compound, symmetry, system, functional, remark, result
monoclinic As1 Ga6 N3 P2, Pm, -, DFT-PBEsol, -, average DOS within approximately ±0.4 eV of the Fermi level 0.039 states/eV per atom
cubic Ba1 S3 Ti1, Pm-3m, -, TM, -, average DOS within approximately ±0.4 eV of the Fermi level 0.243 states/eV per atom
TiTcPdAl, F-43m, -, DFT-r2SCAN, "doubtful: the average over energy may be far from the value at the Fermi level itself, and can even change the other way", average DOS within approximately ±0.4 eV of the Fermi level 0.211 states/eV per atom
cubic Co2 Ta1, Fd-3m, -, TM, -, average DOS within approximately ±0.4 eV of the Fermi level 1.351 states/eV per atom; spin polarization near EF -15.78 %; highest spin magnetic moment among all atomic sites 0.364 μB
rhombohedral C2 Cu3 Ni3, R32, superlattice period 1 + 1, r²SCAN+rVV10, "doubtful: the average over energy may be far from the value at the Fermi level itself, and can even change the other way", average DOS within approximately ±0.4 eV of the Fermi level 0.346 states/eV per atom
orthorhombic Rh1 V1, Cmmm, -, MS1, -, average DOS within approximately ±0.4 eV of the Fermi level 0.683 states/eV per atom
A15 V3Ga, -, -, AM05, -, average DOS within approximately ±0.4 eV of the Fermi level 1.476 states/eV per atom
orthorhombic Ag1 Cu1 Rh2 Zr8, Pmmm, superlattice period 1 + 1, WC, -, average DOS within approximately ±0.4 eV of the Fermi level 0.688 states/eV per atom
TaNbZn4Tl2, P4/mmm, 1 + 1 superlattice, vdW-DF-cx, -, average DOS within approximately ±0.4 eV of the Fermi level 0.312 states/eV per atom
NiSiGe, P4/nmm, 1 + 1 superlattice, MVS, -, average DOS within approximately ±0.4 eV of the Fermi level 0.282 states/eV per atom
hexagonal Co1 La2 Ni1, P-6m2, superlattice period 4 + 4, WC, -, average DOS within approximately ±0.4 eV of the Fermi level 0.904 states/eV per atom; spin polarization near EF -9.57 %; highest spin magnetic moment among all atomic sites 0.628 μB
orthorhombic B3 C2 Gd2, Cmmm, -, DFT-PBEsol, -, average DOS within approximately ±0.4 eV of the Fermi level 0.315 states/eV per atom; spin polarization near EF -5.98 %; highest spin magnetic moment among all atomic sites 6.860 μB
tetragonal Cu1 Hf1 Pd1 Ru1, P4/mmm, superlattice period 2 + 2, DFT-PBEsol, -, average DOS within approximately ±0.4 eV of the Fermi level 0.489 states/eV per atom
rhombohedral Au1 Ba4 Cu1 Pt2, R3m, superlattice period 2 + 2, DFT-PBEsol, -, average DOS within approximately ±0.4 eV of the Fermi level 0.726 states/eV per atom
ω-Ta, -, -, DFT-r2SCAN, -, average DOS within approximately ±0.4 eV of the Fermi level 0.950 states/eV per atom
monoclinic Co3 Ge2 Pt1 Si2 Zr2, Pm, superlattice period 2 + 2, DFT-PBEsol, -, average DOS within approximately ±0.4 eV of the Fermi level 0.533 states/eV per atom